Simulation summary

- BaAuSi2P3 in #11: DFT-PBEsol transverse acoustic velocity v_T in polycrystalline form 2.102 km s⁻¹, Θ_D (elastic) 246.8 K
- Li2ThGeS4 in #10: DFT-PBEsol transverse acoustic velocity v_T in polycrystalline form 2.391 km s⁻¹, Θ_D (elastic) 291.2 K
- Sc2RuFe in #123: DFT-PBEsol transverse acoustic velocity v_T in polycrystalline form 2.838 km s⁻¹, Θ_D (elastic) 377.5 K
- Ga2Al4P3As3 in #156: DFT-PBEsol transverse acoustic velocity v_T in polycrystalline form 3.435 km s⁻¹, Θ_D (elastic) 408.9 K
- Sc6Ni2RuIr3 in C2/m: MACE-MPA-0 (machine-learned potential) transverse acoustic velocity v_T in polycrystalline form 2.614 km s⁻¹, Θ_D (elastic) 342.4 K
- Cs2Na2Cd2Te3Se in #5: DFT-PBEsol transverse acoustic velocity v_T in polycrystalline form 1.410 km s⁻¹, Θ_D (elastic) 144.6 K
- Na3ScP2O8 in C2/m: DFT-PBEsol transverse acoustic velocity v_T in polycrystalline form 3.648 km s⁻¹, Θ_D (elastic) 530.2 K
- V6Cu3Ag in #38: PET-OMat-S (machine-learned potential) transverse acoustic velocity v_T in polycrystalline form 2.595 km s⁻¹, Θ_D (elastic) 365.4 K
- Y6In2GaP3 in #12: PET-OMat-S (machine-learned potential) transverse acoustic velocity v_T in polycrystalline form 2.626 km s⁻¹, Θ_D (elastic) 294.3 K
- Rb2SnCd2Te4 in #12: DFT-PBEsol transverse acoustic velocity v_T in polycrystalline form 1.483 km s⁻¹, Θ_D (elastic) 149.9 K
- CsRbSnBrCl3I2 in #5: DFT-PBEsol transverse acoustic velocity v_T in polycrystalline form 1.009 km s⁻¹, Θ_D (elastic) 102.6 K
- Al5P4As in I-4: DFT-PBEsol transverse acoustic velocity v_T in polycrystalline form 4.093 km s⁻¹, Θ_D (elastic) 492.6 K
- Ga2AlB2N5 in Cm: DFT-PBEsol transverse acoustic velocity v_T in polycrystalline form 5.364 km s⁻¹, Θ_D (elastic) 858.9 K
- CdHgZn4S4Se2 in Cm: Stillinger-Weber (force field) transverse acoustic velocity v_T in polycrystalline form 2.357 km s⁻¹, Θ_D (elastic) 278.5 K
- SnPb3STeSe2 in #25: DFT-PBEsol transverse acoustic velocity v_T in polycrystalline form 1.728 km s⁻¹, Θ_D (elastic) 187.2 K
- FrAu2CuSe2 in C2/m: DFT-PBEsol transverse acoustic velocity v_T in polycrystalline form 0.968 km s⁻¹, Θ_D (elastic) 102.8 K
- Cu2B2STeSe2 in C2: optPBE-vdW transverse acoustic velocity v_T in polycrystalline form 2.883 km s⁻¹, Θ_D (elastic) 364.9 K
- IrPt2Ag in #47: DFT-r2SCAN transverse acoustic velocity v_T in polycrystalline form 2.071 km s⁻¹, Θ_D (elastic) 278.3 K
- Hg3STeSe in #4: DFT-PBEsol transverse acoustic velocity v_T in polycrystalline form 1.330 km s⁻¹, Θ_D (elastic) 144.7 K
- FrRuCl6 in #148: DFT-r2SCAN (remark: not the ground state) transverse acoustic velocity v_T in polycrystalline form 1.121 km s⁻¹, Θ_D (elastic) 120.5 K
- Sr2Fe2MnCoSi4 in #21: SevenNet-0 (machine-learned potential) transverse acoustic velocity v_T in polycrystalline form 2.565 km s⁻¹, Θ_D (elastic) 329.1 K
- MnAg3S4 in #121: DFT-PBEsol transverse acoustic velocity v_T in polycrystalline form 1.458 km s⁻¹, Θ_D (elastic) 179.9 K
- Rb2Ga2SeTe3 in #5: DFT-PBEsol transverse acoustic velocity v_T in polycrystalline form 1.387 km s⁻¹, Θ_D (elastic) 141.2 K
- BaSr2O3 in #63: MACE-MPA-0 (machine-learned potential) transverse acoustic velocity v_T in polycrystalline form 2.613 km s⁻¹, Θ_D (elastic) 325.1 K
- HfZr2Au3Ag3Zn3 in #44: PET-OMat-S (machine-learned potential) transverse acoustic velocity v_T in polycrystalline form 1.424 km s⁻¹, Θ_D (elastic) 183.6 K
- Sc6Co3In2Ga in #65: PET-OMat-S (machine-learned potential) transverse acoustic velocity v_T in polycrystalline form 2.978 km s⁻¹, Θ_D (elastic) 373.8 K
- Sr3Ca3GeO8 in #12: rigid-ion Morse (force field) transverse acoustic velocity v_T in polycrystalline form 3.549 km s⁻¹, Θ_D (elastic) 471.6 K
- MgWO4 in #63: DFT-PBEsol transverse acoustic velocity v_T in polycrystalline form 2.681 km s⁻¹, Θ_D (elastic) 373.2 K
- Zr3Ti6CN2 in #12: PET-MAD-S 1.6 (machine-learned potential) transverse acoustic velocity v_T in polycrystalline form 3.870 km s⁻¹, Θ_D (elastic) 514.9 K
- RbGeH3 in #11: HISS transverse acoustic velocity v_T in polycrystalline form 1.521 km s⁻¹, Θ_D (elastic) 188.5 K
- LaY2AlC in #123: DFT-r2SCAN transverse acoustic velocity v_T in polycrystalline form 3.405 km s⁻¹, Θ_D (elastic) 381.9 K
- ordered Hf0.5Ti0.5Nb4 in #65: PET-MAD-S 1.6 (machine-learned potential) transverse acoustic velocity v_T in polycrystalline form 1.303 km s⁻¹, Θ_D (elastic) 166.9 K